## P42/nmc-phase Hf₀.₅Zr₀.₅O₂ (tetragonal), clamped to the polar phase's (111) plane at -2% biaxial strain, in its own lowest orientation, one quasi-random Hf16Zr16O64 cell
DFT-LDA results
remark: not checked against measurements; the tetragonal cell is distorted, and is tetragonal only on average
shortest edge of the pseudocubic cell: 5.069 Å
middle edge of the pseudocubic cell: 5.071 Å
longest edge of the pseudocubic cell: 5.188 Å

## a-TiO₂ with a surface OH coverage of 4.1 per nm², reaction O-H* + Ru(tmm)(CO)3 → O-Ru(CO)3(tmm·H)* (Ru(tmm)(CO)3 = tricarbonyl(trimethylenemethane)ruthenium) at a full inhibitor layer of butanethiol (bound by BuSH + OH* → C4H9S* + H2O; 2.7 per nm²), less one molecule per cell,, 1.46 nm² cell
r²SCAN+rVV10 results
remark: one patch of a glass that a learned potential made
Bader charge of the reacting O atom at the transition state: -1.16 e
Bader charge of the reacting H atom at the transition state: 0.29 e
Bader charge of the reacting Ru atom at the transition state: 0.95 e
Bader charge of the reacting C atom at the transition state: -0.23 e

## wurtzite AlN alloyed with Mg and Hf at 8.33% and 8.33% of the cation sites, respectively, (0001) film at +3% biaxial strain, one quasi-random Al40Mg4Hf4N48 cell
r2SCAN meta-GGA results
remark: the same calculation in r2SCAN+rVV10 missed its lab check
optical permittivity perpendicular to c: 4.54
optical permittivity along c: 4.78

## fluorite-type CoSi₂ [Fm3̄m], Co-vacancy-assisted migration of Co-site In, path: the lowest for long-range travel
RPBE results
remark: not checked against measurements
lowest principal value of the saddle's elastic dipole less the ground state's orientation average (positive if it expands the crystal): 2.3 eV
middle principal value of the saddle's elastic dipole less the ground state's orientation average (positive if it expands the crystal): 5.8 eV
highest principal value of the saddle's elastic dipole less the ground state's orientation average (positive if it expands the crystal): 10.8 eV

## gas-phase reaction MoH2Cp2 → MoCp2 + H2
PBE0-D3(BJ) results
remark: not checked against measurements
reaction enthalpy at 298 K: 112.4 kJ/mol
reaction entropy at 298 K and 1 bar: 148 J/(mol K)

## a shorted capacitor of tetragonal (P4mm) PbTiO3 (001) between RuO2-ended SrRuO3(001) electrodes, 17 cation planes thick, ending in PbO, cubic perovskite SrRuO3 strained to fit the film, abrupt single-domain model, with Sr in place of all the outermost cations at its top interface, polarized away from the top interface, planes counted from the interface that the polarization points away from
r²SCAN+rVV10 results
remark: not checked against measurements
out-of-plane polar cation-anion offset in cation plane 1: 0.21 Å
out-of-plane polar cation-anion offset in cation plane 2: 0.21 Å
out-of-plane polar cation-anion offset in cation plane 3: 0.23 Å
out-of-plane polar cation-anion offset in cation plane 4: 0.20 Å
out-of-plane polar cation-anion offset in cation plane 5: 0.23 Å
out-of-plane polar cation-anion offset in cation plane 6: 0.20 Å

## native oxide of molybdenum, modeled as amorphous MoO₃ with 4.1 OH per nm², HfCl4 adsorbed on a full inhibitor layer of acetic acid (bound by AcOH + OH* → C2H3O2* + H2O; 4.1 per nm²), less one molecule per cell,, 1.46 nm² cell
transition-state theory on rev-vdW-DF2//r²SCAN+rVV10 results
remark: not checked against measurements; a better pose may have been missed; a structure isn't fully relaxed; one patch of a glass that a learned potential made; the reference layer relaxed to a lower form; with estimated vibrations
Arrhenius activation energy of molecular desorption (250 °C): 0.85 eV
log10 of the rate constant of molecular desorption in s⁻¹ (150 °C): 7.7
log10 of the rate constant of molecular desorption in s⁻¹ (250 °C): 9.6
log10 of the rate constant of molecular desorption in s⁻¹ (350 °C): 10.9

## an isolated pair of neutral Y and Nb atoms, lowest electronic state found, the interaction energy over the bare nuclei's repulsion
scalar-relativistic r²SCAN results
remark: not checked against measurements
screening function (0.8 Å apart): 0.0171
screening function (0.9 Å apart): 0.0121
screening function (1 Å apart): 0.00856
screening function (1.1 Å apart): 0.00596
screening function (1.2 Å apart): 0.00414
screening function (1.3 Å apart): 0.00284

## an isolated pair of neutral Si and Br atoms, lowest electronic state found, classical scattering by the repulsive part of the potential, by centre-of-mass energy
scalar-relativistic LDA results
remark: not checked against measurements
momentum-transfer cross section (at 100 eV): 3.60 Å²
momentum-transfer cross section (at 300 eV): 2.03 Å²
momentum-transfer cross section (at 1000 eV): 1.01 Å²
momentum-transfer cross section (at 3000 eV): 0.467 Å²

## HfO2 [P42/nmc], Mg on Hf's site
r2SCAN meta-GGA results
Bader charge of the Mg atom (defect charge +2): 1.78 e
Bader charge of the Mg atom (defect charge 0): 1.77 e
Bader charge of the Mg atom (defect charge -2): 1.77 e

## B20 CoSi [P213], S on Si's site
DFT (PBEsol) results
remark: not checked against measurements
lowest principal value of the elastic dipole (positive if it expands the crystal): -1.5 eV
middle principal value of the elastic dipole (positive if it expands the crystal): 1.5 eV
highest principal value of the elastic dipole (positive if it expands the crystal): 1.5 eV

## pristine GaAs (110) facet, Cl atom (bonded to Mo; one of 2 alike) of intact adsorbed MoO2Cl2, coverage 0.74 per nm²
r²SCAN ΔSCF on r²SCAN+rVV10 geometries results
remark: its lab check passed, but had no case like this; less sure, as electrons probably drifted into a level that the hole pulls down
core-level Cl 2p3/2 binding energy (from the vacuum level of the adsorbate-free surface, calibrated to one measured line): 203.30 eV

## pseudomorphic Ti on a MoS₂ monolayer
r²SCAN+rVV10 results
remark: this method missed its lab check on wetting
energy per atom to add monolayer 1 from the unstrained bulk metal (negative if it wets): 0.67 eV
energy per atom to add monolayer 2 from the unstrained bulk metal: -0.06 eV
energy per atom to add monolayer 3 from the unstrained bulk metal: 0.19 eV
change in surface energy from the first monolayer, against the bulk metal: 1.23 J/m²
binding energy per atom of the first monolayer against free atoms (positive if bound): 4.20 eV

## (101)-oriented α-cristobalite SiO₂ with a single-silanol surface concentration of 4.9 × 10¹⁴ cm⁻², surface O atom (bonded to H and Si, and to Al of the adsorbate; donating an H bond to Cl; level with the adsorbate-free surface's top heavy atom) beside the adsorbed product of the step Al-O-H* + HfCl4 → Al-O-HfCl3* + HCl (earlier: AlMe3 monomer binds at O-H and loses Me as CH4, then H2O replaces the grafted group's Me with OH, releasing CH4 (twice)), coverage 0.61 per nm²
HSE06 ΔSCF on r²SCAN+rVV10 geometries results
remark: its lab check passed, but had no case like this; the product may have lower forms
core-level O 1s binding energy (from the vacuum level of the adsorbate-free surface, calibrated to one measured line): 539.68 eV
core-level O 1s binding-energy shift (relative to the substrate's own line): 1.73 eV

## BN [F-43m], H on N's site, charge +2, no free-carrier scattering, 1e20 defects/cm³
HSE06 (partly with r²SCAN force constants) + T-matrix and Boltzmann transport results
remark: the same calculation in r2SCAN missed its lab check on dopants that give free carriers; the defect's scattering is probably a little low; from a small supercell, whose images affect the defect strongly; rough, as a distortion around the defect is nearly unstable
lattice thermal conductivity at 200 K: 667 W/(m K)
lattice thermal conductivity at 400 K: 306 W/(m K)
lattice thermal conductivity at 600 K: 252 W/(m K)

## Heusler Cu₂TiIn, r2SCAN structure
PBEsol + Boltzmann transport with a constant relaxation time results
remark: the same calculation in r2SCAN missed its lab check on Hall coefficients for a constant mean free path
ordinary weak-field Hall coefficient at 295 K (negative if electron-like): -2.31 ×10⁻¹⁰ m³/C